DFT results

crystal; space group; case; method; remark; result
Zn2Li9; C2/m; -; vdW-DF-cx; -; density of states within about 0.4 eV of the Fermi level 0.400 states/eV per atom
Bi2Sc6SbTe3; C2/m; under biaxial strain of -4.5% in the (001) plane; r2SCAN+SOC; -; "density of states within about 0.4 eV of the Fermi level 0.523 states/eV per atom; energy relative to the unstrained cell 33.57 meV/atom; mean in-plane stress, positive in tension -4.729 GPa"
Pb3Fe2O4Cl2; I4/mmm; -; DFT-LDA; -; "density of states within about 0.4 eV of the Fermi level 0.480 states/eV per atom; spin polarisation near the Fermi level -74.34 %; largest spin moment on one atom 3.035 μB"
tantalum(IV) selenide; P-6m2; -; DFT-LDA; -; density of states within about 0.4 eV of the Fermi level 0.645 states/eV per atom
ZrTi3B2; P-1; +1.5% biaxial strain in the (100) plane; HSE06 hybrid DFT; -; "density of states within about 0.4 eV of the Fermi level 0.453 states/eV per atom; energy relative to the unstrained cell 6.955 meV/atom; mean in-plane stress, positive in tension 5.159 GPa"
Ti3Nb2V2N7; R3m; at 5 GPa; GGA-PBEsol; -; density of states within about 0.4 eV of the Fermi level 0.555 states/eV per atom
Al2InN2As; P3m1; -; AM05; -; density of states within about 0.4 eV of the Fermi level 0.203 states/eV per atom
ordered Zn0.25Hg0.75P2; C2/m; under biaxial strain of +1.5% in the (100) plane; DFT-LDA; doubtful: a label or description may not fit the structure that was computed; density of states within about 0.4 eV of the Fermi level 0.187 states/eV per atom
GaZn3Y3La; R3m; R3m ordered phase, 25% dissimilar pairs; GGA-PBEsol; -; "density of states within about 0.4 eV of the Fermi level 0.836 states/eV per atom; energy relative to the R3m order with 50% unlike pairs -6.397 meV/atom"
Mg4La3Sr; P4/mmm; -; r2SCAN+SOC; -; density of states within about 0.4 eV of the Fermi level 1.016 states/eV per atom
NiV5; P63/mmc; applied [1-100]–[0001] shear of +3.6%; r2SCAN meta-GGA; -; "density of states within about 0.4 eV of the Fermi level 1.130 states/eV per atom; energy relative to the unstrained cell 3.774 meV/atom; shear stress 2.585 GPa"
C18H10Cl2Sb2O4; P21/c; -; r2SCAN+D3(BJ); -; density of states within about 0.4 eV of the Fermi level 0.056 states/eV per atom
Ta2VTiHfC5; Pm; under biaxial strain of +0.8% in the (001) plane; TM; -; density of states within about 0.4 eV of the Fermi level 0.326 states/eV per atom
Sn8GePb7; P-4; under biaxial strain of -1.6% in the (110) plane; WC; -; density of states within about 0.4 eV of the Fermi level 0.191 states/eV per atom
bismuth iridate; Fd-3m; under biaxial strain of -0.75% in the (111) plane; WC; -; "density of states within about 0.4 eV of the Fermi level 0.334 states/eV per atom; energy relative to the unstrained cell 1.631 meV/atom; mean in-plane stress, positive in tension -2.598 GPa"
BaRuPtO6; P312; -; r2SCAN meta-GGA; -; "density of states within about 0.4 eV of the Fermi level 0.313 states/eV per atom; spin polarisation near the Fermi level 81.15 %; largest spin moment on one atom 1.514 μB"